{"formula": "TaMnFe", "sg": "Imma", "xc": "r2SCAN meta-GGA", "calculated energy gap [eV]": 0.0}
{"formula": "YWN₃", "sg": "R3c", "xc": "HSE06 hybrid DFT", "calculated energy gap [eV]": 2.5}
{"formula": "ZnGeN₂", "sg": "P4̄m2", "experimental value": "ZnGeN2 (Pna21): band gap 3.2 eV", "xc": "r2SCAN meta-GGA", "calculated energy gap [eV]": 1.5}
{"formula": "CuInP₂Se₆", "sg": "P31c", "xc": "HSE06 hybrid DFT", "calculated energy gap [eV]": 1.6}
{"formula": "O", "sg": "Fmmm", "xc": "r2SCAN+D4", "calculated energy gap [eV]": 2.6}
{"formula": "Ag₃VS₄", "sg": "P4̄3m", "xc": "HSE06 hybrid DFT", "calculated energy gap [eV]": 1.8}
{"formula": "K₅As₂O₄(N₃)₃", "sg": "P1", "xc": "HSE06 hybrid DFT", "calculated energy gap [eV]": 5.1}
{"formula": "Ba₂AgBSe₄", "sg": "C222", "xc": "HSE06 hybrid DFT", "calculated energy gap [eV]": 1.6}